DFT results

We ran r²SCAN with semicore states on an O atom (bonded to 1 In, 1 Ga and 1 Zn at 1.87 to 2.09 Å) in low-density amorphous structure of InGaZnO4 at 4.75 grams per cubic centimetre (pristine, quenched model 2) (remark: such values missed their lab check; a learned potential made the glass) and found that its quadrupole coupling C_Q of ¹⁷O is 5.13 MHz.